DFT results

HSE06 + spin-orbit coupling predicts that the junction between GaSb0.5625As0.4375 and Al0.3125In0.6875As on a (001) InP substrate has a barrier height for electrons going from GaSb0.5625As0.4375 to Al0.3125In0.6875As of -0.237 eV, a barrier height for holes going from GaSb0.5625As0.4375 to Al0.3125In0.6875As of 0.547 eV, a theoretical band gap of GaSb0.5625As0.4375 of 0.693 eV and a theoretical band gap of Al0.3125In0.6875As of 1.003 eV. a dielectric-dependent hybrid + spin-orbit coupling gives the junction between Ba0.5Ca0.5Hf0.25Sn0.75O3 and CaHfO3 on a (001) KTaO3 substrate (remark: this method failed a lab check: barrier for electrons) a barrier height for electrons going from Ba0.5Ca0.5Hf0.25Sn0.75O3 to CaHfO3 of 1.819 eV. HSE06 + spin-orbit coupling predicts that In0.0625Al0.4375Ga0.5N/In0.125Ga0.875N on GaN(0001) has a barrier height for electrons going from In0.0625Al0.4375Ga0.5N to In0.125Ga0.875N of -0.666 eV, a theoretical band gap of In0.0625Al0.4375Ga0.5N of 3.827 eV and a theoretical band gap of In0.125Ga0.875N of 2.746 eV. a dielectric-dependent hybrid + spin-orbit coupling gives Ba0.5Pb0.5TiO3/SrTiO3 on SrTiO3(001) (remark: this method failed a lab check: barrier for electrons) a barrier height for electrons going from Ba0.5Pb0.5TiO3 to SrTiO3 of 0.191 eV. HSE06 + spin-orbit coupling gives the junction between Al0.8125In0.1875As and GaSb0.1875As0.8125 on a (001) GaSb0.1875As0.8125 substrate a barrier height for electrons going from Al0.8125In0.1875As to GaSb0.1875As0.8125 of -0.348 eV, a barrier height for holes going from Al0.8125In0.1875As to GaSb0.1875As0.8125 of -0.687 eV, a theoretical band gap of Al0.8125In0.1875As of 1.971 eV and a theoretical band gap of GaSb0.1875As0.8125 of 0.935 eV. HSE06 + spin-orbit coupling gives the junction between Ga0.25In0.75P and Al0.625In0.375As on a (110) InP substrate a barrier height for electrons going from Ga0.25In0.75P to Al0.625In0.375As of 0.397 eV, a barrier height for holes going from Ga0.25In0.75P to Al0.625In0.375As of -0.100 eV, a theoretical band gap of Ga0.25In0.75P of 1.262 eV and a theoretical band gap of Al0.625In0.375As of 1.559 eV. HSE06 + spin-orbit coupling predicts that ZnSe/ZnS0.25Se0.5625Te0.1875 on GaAs(001) has a barrier height for electrons going from ZnSe to ZnS0.25Se0.5625Te0.1875 of 0.019 eV, a barrier height for holes going from ZnSe to ZnS0.25Se0.5625Te0.1875 of -0.253 eV, a theoretical band gap of ZnSe of 2.318 eV and a theoretical band gap of ZnS0.25Se0.5625Te0.1875 of 2.084 eV. HSE06 + spin-orbit coupling predicts that the junction between In0.375Ga0.625As0.375Sb0.625 and GaSb on a (001) GaSb substrate has a barrier height for electrons going from In0.375Ga0.625As0.375Sb0.625 to GaSb of 0.446 eV, a barrier height for holes going from In0.375Ga0.625As0.375Sb0.625 to GaSb of -0.141 eV, a theoretical band gap of In0.375Ga0.625As0.375Sb0.625 of 0.284 eV and a theoretical band gap of GaSb of 0.589 eV.